{"compound": "ordered WTe1.5S0.5", "space_group": "Cm, monoclinic", "method": "HSE06 hybrid DFT", "remark": "doubtful: it includes the strain energy of another functional's geometry", "formation enthalpy [eV per atom]": -0.28}
{"compound": "V9Ir", "space_group": "C2/m, monoclinic", "method": "MACE-MPA-0 (machine-learned potential)", "formation enthalpy [eV per atom]": -0.22}
{"compound": "ZrAgAl", "space_group": "P-6m2, hexagonal", "method": "DFT (PBEsol)", "formation enthalpy [eV per atom]": -0.34}
{"compound": "ordered SnS1.2Se0.8", "space_group": "C2/m, monoclinic", "system": "isolated sheet, 1-layer-thick film", "method": "r2SCAN+D3(BJ)", "formation enthalpy [eV per atom]": -0.46}
{"compound": "CaNb3O8", "space_group": "Cm", "method": "MACE-MPA-0 (machine-learned potential)", "formation enthalpy [eV per atom]": -2.82}
{"compound": "Nb3MoCN2", "space_group": "Immm, orthorhombic", "method": "HSE06 hybrid DFT", "remark": "doubtful: it includes the strain energy of another functional's geometry", "formation enthalpy [eV per atom]": -0.82}
{"compound": "InGaAlSb3", "space_group": "Amm2", "method": "HSE06 hybrid DFT", "remark": "doubtful: it includes the strain energy of another functional's geometry", "formation enthalpy [eV per atom]": 0.02}
{"compound": "Ba2CaS3", "space_group": "Immm, orthorhombic", "method": "DFT-LDA", "remark": "doubtful: it includes the strain energy of another functional's geometry", "formation enthalpy [eV per atom]": -2.35}